Within DD-RSH-CAM, the Arᵢ defect in cubic ordered In₀.₂₅Al₀.₇₅As (space group P4̄3m) (atomically ordered alloy) is found to have a d_NN(Ar–Al) at q = +2 of 2.57 Å and a d_NN(Ar–Al) at q = 0 of 2.64 Å.